Computed values

With r2SCAN+rVV10//rev-vdW-DF2, we obtain for the reaction Ta(CH3OH)(CH3O)4N* → Ta(CH3O)4N* + CH3OH* on N-terminated ε-TaN(10-11) (remark: the same calculation in rev-vdW-DF2 missed its lab check; the barrier may be far too high, as the path may not begin at the reactant's lowest pose) an activation energy (E$_a$) relative to the adsorbed reactant state of 0.49 eV. Calculations on the reaction CdBr* + F* + SiBr4(g) → CdBr2* + SiFBr3(g) at a top Cd atom (originally bonded to 7 F) on CdF$_2$(111) slab (1.50 nm² slab cell) with r2SCAN+rVV10 (remark: not checked against measurements) yield a reaction energy of the ligand's uptake of -1.49 eV. With r2SCAN, we obtain for a Zn atom (bonded to 4 O; 2.78 Å from the defect) at interstitial H (charge -1; as a hydroxyl; nearest metals Ga at 2.4 Å, Zn at 2.6 Å, Zn at 2.7 Å, Zn at 2.8 Å and Zn at 2.8 Å) in Ga-Zn-O in the amorphous phase (Ga:Zn at. ratio 1:5) (remark: such values missed their lab check; a learned potential made the glass; metals trap two of the electrons, and in HSE06 such forms are almost never as stable as charge +1; includes a lasting rearrangement of the glass) a QCC C_Q for Zn-67 of 27.4 MHz and an EFG asymmetry parameter η of 0.53. Calculations on B on Si's site next to Mg on Si's site in 4H-SiC [P63mc] (4H polytype, charge -2, C1 symmetry, local vibrational mode: the 3rd highest of 3, mostly of atoms other than the defect's B, in a phonon gap) with HSE06 at r2SCAN's lattice (remark: its lab check passed, but had no case like this) yield a ν$_{harm}$ of 663 1/cm. Calculations on a Zr-on-La substitution ($\mathrm{Zr_{La}}$) in hexagonal lanthana (charge 0, spin 1/2, about Cs symmetry, nucleus: La with 7 O at 2.34 to 2.77 Å, 6.4 Å from the atom with the most spin, mean of 2 alike) with r2SCAN on HSE06 geometries (remark: this charge is never the stable one) yield a net unpaired spin inside the atomic Voronoi polyhedron of 0.004 electrons. With transition-state theory with Eckart tunneling on ωB97M-V//ωB97X-D3(BJ), we obtain for the protolytic elimination of HI from SiH$_2$I$_2$ + HBr to form SiH$_2$BrI in the gas phase (remark: this method missed its lab check on rates) a log10 rate constant (cm3 molecule-1 s-1, 100 °C, high-P limit) of -33.8, a log10 rate constant (cm3 molecule-1 s-1, 200 °C, high-P limit) of -29.3, a log10 rate constant (cm3 molecule-1 s-1, 300 °C, high-P limit) of -26.4 and a log10 rate constant (cm3 molecule-1 s-1, 400 °C, high-P limit) of -24.4. Calculations on a Si atom (bonded to F and 3 C) of intact adsorbed SiMe3F on hydroxylated (-111) surface of monoclinic HfO$_2$ with 2.3 terminal and 2.3 bridging OH groups per nm² (coverage 0.76 × 10¹⁴ cm⁻²) with PBEsol ΔSCF on r2SCAN+rVV10 geometries (remark: not checked against measurements; at best metastable, as a reacted form is lower) yield a core-level Si 2p3/2 binding-energy shift (relative to Si bonded to F and 3 C in gaseous SiMe3F) of -0.03 eV. With PBEsol, we obtain for diffusion of the $\mathrm{Cu_{Ta}}$-$\mathrm{V_{Ta}}$ complex in B1 tantalum monocarbide (path: the lowest for long-range travel) (remark: not checked against measurements) a migration energy of 4.22 eV.